We ran MACE-MPA-0 (machine-learned potential) on rhombohedral Ba$_{3}$SiS$_{4}$O (R3m) (on the lattice of Ba3GeS4O) and found that its lowest optical-branch frequency at the BZ center (negative for an imaginary mode) is 38.59 cm-1.
We ran GGA-PBEsol on Ga3AlBAs5 (Imm2) and found that its ΔH$_{f}$ is -0.16 eV per atom.
We ran r2SCAN+D3(BJ) on Cd2N2Se3S3 (P1) and found that its crystal density is 4.965 g/cm3, its nearest-neighbor distance averaged over all atoms is 1.932 Å, its length of lattice vector a is 5.926 Å, its unit cell dimension b is 5.934 Å, its unit-cell parameter c is 7.266 Å and its average Se nearest-neighbor distance is 1.879 Å.
We ran LAK on cubic MgNbZnNi (F$\bar{4}$3m) and found that its N(E) within ~0.2 eV of E$_{F}$ is 0.580 states/eV per atom and its avg. Fermi velocity v$_{F}$ is 3.402 10⁵ m/s.
We ran PBEsol+SOC on CsCl-type cobalt monosilicide (Pm$\bar{3}$m) and found that its net magnetization is 0.24 μ_B/atom.
We ran HISS on tetragonal SrMg$_{2}$Pb$_{2}$ (I4/mmm) and found that its calculated bandgap energy is 0.00 eV.
We ran MACE-MPA-0 (machine-learned potential) on SrPb4S5 (Immm) and found that its isotropic shear modulus μ (Hill approximation) is 25.74 GPa, its modulus of elasticity (Hill average) is 65.84 GPa, its highest phonon frequency at q = 0 for the cell used in the calculation is 260.9 cm-1, its Poisson's ratio (Hill) is 0.279, its v$_{L}$ (polycrystal) is 3.585 km/s and its transverse sound velocity v$_{t}$ of the polycrystalline aggregate is 1.985 km/s.
We ran SevenNet-l3i5 (machine-learned potential) on Ru3Ga (Fm-3m) (remark: without LO-TO splitting) and found that its maximum zone-center phonon frequency (no LO-TO splitting) is 190 cm-1.
We ran r2SCAN meta-GGA on ScY3Ga2N6 (P3m1) and found that its ΔH$_{f}$ is -1.26 eV per atom.
When rhombohedral Mo$_{3}$Co$_{3}$Al$_{2}$ (R32) (at 8 GPa) is calculated with DFT-LDA, the N(E) within ~0.2 eV of E$_{F}$ is 0.855 states/eV per atom.
When rhombohedral Cs$_{3}$SbS$_{3}$ (R3m) is calculated with r2SCAN+D4, the ΔH$_{f}$ is -1.17 eV per atom.
We ran PET-OMat-S (machine-learned potential) on SbGeSi6 (R3) and found that its ΔH$_{f}$ is 0.22 eV per atom.